DFT results

Y2TeS (space group R3m) by DFT-PBEsol → lowest optical phonon at the zone centre (negative if imaginary) 127.8 cm⁻¹
intermetallic MnPt2Al (space group Cmmm, orthorhombic) by DFT (LDA) (remark: not the ground state) → lowest optical phonon at the zone centre (negative if imaginary) 29.00 cm⁻¹